Crystal; Space group; System; Method; Remark; Result; expt.
NaZnAs; P-6m2; -; PET-MAD-S 1.6 (machine-learned potential); -; atomic volume 22 Å3/atom; -
BaLa2ZnTe5; #140; -; DFT (r2SCAN); -; hole conductivity effective mass (directional harmonic mean) 0.448 m₀; -
Ti2FeIr2PdAl2; #115; +2% (001) biaxial strain; DFT-PBEsol; -; atomic volume 14 Å3/atom; -
In4NAs3; #25; -; SevenNet-l3i5 (machine-learned potential); -; frequency of the highest optical mode at Γ in the computed cell 376.6 1/cm; -
Ge2PN3; P21; -; DFT-PBEsol; doubtful: the cell and its end members may not have kept one structure; E_mix (ref. GeN2 and GeP2, both Pa-3) 203.0 meV per atom; -
Au2Al2SeS3; #6; -; r2SCAN+D3(BJ); -; "hole conductivity effective mass (directional harmonic mean) 0.322 m₀; frequency of the highest optical mode at Γ in the computed cell 503.9 1/cm; E_mix (ref. AuAlS2 and AuAlSe2, both Pccm) 1.283 meV per atom"; -
Si7C; #115; pressurized to 5 GPa; DFT (r2SCAN); -; atomic volume 17 Å3/atom; -
MgIn2Se4; #111; -; DFT (LDA); -; theoretical bandgap energy 1.0 eV; -
Sn7Ge6Pb2Si; Pm; -; hybrid DFT (HSE06); -; atomic volume 30 Å3/atom; -
Y3LuGaB3; #8; -; DFT-PBEsol; -; "polycrystalline shear wave velocity 2.922 km/s; θD from elastic constants 368.9 K"; -
full-Heusler NbFe2Al; #225; +2% (110) biaxial strain; hybrid DFT (HSE06); -; theoretical bandgap energy 0.9 eV; -
monoclinic NiP2; C2/c; -; hybrid DFT (HSE06); -; theoretical bandgap energy 1.4 eV; band gap = 0.5 eV (monoclinic, polycrystal, thermal gap extrapolated to 0 K, resistivity vs temperature)
Rb2MnCl5Br; #107; -; optB88-vdW; -; magnetic moment per atom 0.3 μB per atom; -
Ba4SSe3; #123; -; DFT-PBEsol; -; static εr 15; -
Nb4S3Se5; #156; -; GFN1-xTB (tight binding); without LO-TO splitting; maximum zone-center phonon frequency (no LO-TO splitting) 326 1/cm; -
TlPbBr3; #161; -; DFT-PBEsol; -; bulk modulus B 21 GPa; -
Ti3Os; #71; -; hybrid DFT (HSE06); without LO-TO splitting; maximum zone-center phonon frequency (no LO-TO splitting) 292 1/cm; -
Sn3S4Se2; #12; -4.5% [010] uniaxial strain; PET-MAD-S 1.6+D3(BJ) (machine-learned potential); -; lowest zone-centre optic mode frequency (negative when imaginary) 55.21 1/cm; -
Sn7Ge6PbSi2; #6; -; optB88-vdW; -; mean density of states in a window of roughly ±0.4 eV centred on EF 0.113 states/eV per atom; -
Cu2MoBr6; #148; -; rVV10; -; lowest zone-centre optic mode frequency (negative when imaginary) 43.19 1/cm; -
YMnSi; #129; -; hybrid DFT (HSE06); -; magnetic moment per atom 1.3 μB per atom; -
VCr; #221; -; WC; -; "mean density of states in a window of roughly ±0.2 eV centred on EF 0.950 states/eV per atom; Fermi velocity averaged over the Fermi surface 4.674 10⁵ m/s"; -
InGa4N2As3; #160; -; revTPSS; doubtful: it includes the strain energy of another functional's geometry; ΔHf 0.0 eV per atom; -
CSi3; #164; -; PET-OMAD-S (machine-learned potential); -; "G_VRH 50.96 GPa; VRH-averaged elastic modulus E 133.2 GPa; elastic stiffness coefficient c11 144.2 GPa; elastic stiffness coefficient c12 81.37 GPa; elastic stiffness coefficient c13 80.65 GPa; elastic stiffness coefficient c33 310.3 GPa"; -
CsInSe2; #15; -; PET-OMat-S+D3(BJ) (machine-learned potential); -; ΔHf -0.9 eV per atom; -
RbSr2O6At; #148; -; PET-MAD-S 1.6 (machine-learned potential); -; "elastic stiffness coefficient c44 15.98 GPa; Hill-averaged Poisson ratio 0.325; vL (polycrystal) 3.681 km/s; polycrystalline shear wave velocity 1.873 km/s; θD from elastic constants 239.2 K"; -
Sr2Nb2S7; Cmc21; -; hybrid DFT (HSE06); -; theoretical direct gap Eg,dir 1.170 eV; -
BaAs2Sb; C2/m; -; DFT (r2SCAN); -; atomic volume 31 Å3/atom; -
InAl3AsSb3; Amm2; -; DFT (r2SCAN); -; "unit-cell parameter a 4.360 Å; b-axis lattice constant 8.682 Å; c lattice constant 12.30 Å; ρ_calc 4.536 g/cm3; average nearest-neighbor distance 2.591 Å"; -
MgGa2SeSTe2; #1; -; DFT (LDA); -; hole conductivity effective mass (directional harmonic mean) 0.313 m₀; -
BaAg2S2; #164; -; PET-OMAD-S (machine-learned potential); -; frequency of the highest optical mode at Γ in the computed cell 258.6 1/cm; -
Y2SeH4; #166; -; HSEsol; -; "theoretical direct gap Eg,dir 2.039 eV; hole conductivity effective mass (directional harmonic mean) 0.134 m₀; G_VRH 66.49 GPa; VRH-averaged elastic modulus E 160.4 GPa; elastic stiffness coefficient c11 202.0 GPa; elastic stiffness coefficient c12 48.68 GPa"; -